Bi2SeS2 (Pm, no. 6); DFT-LDA (remark: doubtful: it includes the strain energy of another functional's geometry); mixing enthalpy with respect to R-3m Bi2S3 and R-3m Bi2Se3: 11.32 meV/atom